Calculated properties

Compound & Space group & System & Functional & Remark & Result \\
\hline
amorphous InGaZnO4 & - & Zn atom (bonded to 4 O; 3.77 Å from the defect) at an O vacancy (charge +2; the missing O was bonded to 3 In; nearest metals In at 2.1 Å, In at 2.2 Å, In at 2.4 Å, Ga at 3.2 Å and In at 3.3 Å) & r²SCAN & not checked against measurements; a learned potential made the glass; without the cell's charged background, about 0.2 eV higher per unit of positive charge; with the core hole its sign may differ & initial-state Zn 1s binding energy relative to the average for zinc in the defect-free film 0.19 eV; initial-state zinc 1s core-electron binding energy minus that of the same atom without the defect 0.36 eV \\
Ga on Si's site near the interface of Si3N4 on the polar faces of Al0.25Ga0.75N & - & 2.8 Å into the amorphous Si3N4 from interface 2, the N face, (000-1), of Al0.25Ga0.75N against Si3N4, at a site bonded to 4 N & TASK & one site in one model; one charge is only metastable; the glass itself may hold the carrier; not converged with the cell's size; the same calculation in HSE06 missed its lab check & energy of the -1/-3 transition level relative to the valence-band edge of Al₀.₂₅Ga₀.₇₅N 4.43 eV \\
MgZnO2 (Pmc21) with W on 3.12% of the Mg sites (6.6×10²⁰ cm⁻³) & - & ordered alloy, periodic array of neutral dopants, at the undoped r2SCAN lattice, site symmetry m, no spin-orbit coupling & r²SCAN & not checked against measurements; another form is close in energy, and other methods may prefer it & fraction of the conduction band edge state on tungsten 15 %; CBM exchange splitting ΔEex (minority − majority) -0.409 eV \\
pristine Co(0001) & - & surface Co atom (bonded to 9 Co, and to C of the adsorbate; level with the adsorbate-free surface's top heavy atom) beside intact adsorbed PhSH, surface coverage 1.19 nm⁻² & RPBE ΔSCF on r²SCAN+rVV10 geometries & its lab check passed, but had no case like this; its calibration, in a metal, may not carry over; at best metastable, as a reacted form is lower; about the mean of a spin-split line & Co 2p3/2 binding energy (referenced to the Fermi level, calibrated to one measured line) 778.16 eV \\
bixbyite In2O3 & Ia-3 & Te on O's site, net spin 0 μB at charge +2 and 1 μB at charge +1 & DD-r²SCAN & one charge is never the lowest (negative U) & total mass-weighted distortion ΔQ (+2/+1) 3.74 amu^½ Å; largest single-atom relaxation between charge states +2 and +1 0.21 Å \\
otherwise clean AlAs(110) surface & - & reaction C(CH3)3* → H* + CH2C(CH3)2(g) (β-hydride elimination; the group's β H atom goes to the Al atom that bore the alkyl) at two bonded surface atoms (Al-C(CH3)3 and bare As), 1.36 nm² supercell & r²SCAN+rVV10 & not checked against measurements & E_rxn to fully separated products 1.15 eV; ΔE_rxn (adsorbed products, before desorption) 0.82 eV; energy needed to release the adsorbed product into the gas phase 0.32 eV \\
gas-phase dissociative ionization e⁻ + Pd(OH)(hfac) → Pd(OH)⁺ + hfac + 2 e⁻ & - & hfac: hexafluoroacetylacetonato & r²SCAN-D4//ωB97X-D3(BJ) & not checked against measurements & thermochemical threshold at 0 K 12.13 eV \\
bare a-Al₂O₃ surface & - & O atom (bonded to C, and to Al of the surface) of intact adsorbed acetic acid, surface coverage 0.90 nm⁻² & HSE06 ΔSCF on r²SCAN+rVV10 geometries & not checked against measurements; one small patch, and a learned potential made the glass; at best metastable, as a reacted form is lower & O 1s binding energy shift relative to O bonded to C in gas-phase AcOH 1.21 eV \\
baddeleyite (ZrO₂) & - & Os(Zr) center, charge +2, spin 1, about C1 symmetry, nucleus: O with 1 Os at 1.98 Å and 2 Zr at 2.13 Å, 1.98 Å from the atom with the most spin & PBEsol on HSE06 geometries & - & a_iso(¹⁷O) -3.47 MHz; axial component of the ¹⁷O hyperfine tensor, (A∥ − A_iso)/2 -3.60 MHz; ¹⁷O NQCC -5.00 MHz; Voronoi spin population of the atom 0.060 electrons \\
Si₃₂C₁₆O₄₈H₃₂ model of organosilicate glass (SiCOH) in which one bridge in four is CH₂ & - & reaction Si-O + CH3OH → Si-OCH3 + H-O of one molecule with one Si-O bond, lowest identified by screening such bonds & PBE0-D3(BJ) on r²SCAN+rVV10 geometries & the same calculation in r2SCAN+rVV10 missed its lab check on reaction energies; the glass is a bond-switching model & ΔrE relative to the infinitely separated molecule and glass, negative if exoergic -0.20 eV \\
decomposition of SiH₂I₂* to SiH₂I* + I* over silicon-terminated TaSi₂(101̄2) with preadsorbed chlorine (9.2 atoms/nm²) & - & supercell area of 1.53 nm² & optB88-vdW//rev-vdW-DF2 & not checked against measurements; the surface itself rearranges; the layer rearranges into a lower form than its reference; it may split as it lands; the layer rearranges into a higher form than its reference, and a lower one may exist; the layer has a lower arrangement that the search missed; may include a further rebuilding of the surface; the layer is metastable & reaction energy for separately adsorbed reactants and products 1.01 eV \\
perovskite-phase CaTiO₃ with La occupying 1 of the Ca sites and Sc occupying 1 of the Ti sites in 8 formula units & - & single stress-free SQS, space group P1, pseudocubic axes a ≤ b ≤ c, single-domain response at 0 K and constant strain & r²SCAN+rVV10 with PBEsol's Born charges and ε∞ & this method missed its lab check; the perovskite cell's tilts and polarity may come from its cation order; functionals disagree on how polar it is; the cell is polar, so this may be a frozen ferroelectric's response; r2SCAN+rVV10 overestimates undoped CaTiO3's permittivity & a-axis large-signal dielectric constant κ for a ±1 MV/cm field swing 146; electric-field-induced polarisation at 1 MV/cm along the stiffer of the ±a directions 12.46 μC/cm2; energy-storage density W at E = 1 MV/cm (E ∥ a, stiffer sense) 4.88 J/cm³; polarization change ΔP along a under 1 MV/cm applied in the dielectrically softer sense 13.28 μC/cm2; dielectric energy density under 1 MV/cm applied in the more polarizable sense along a 4.55 J/cm³ \\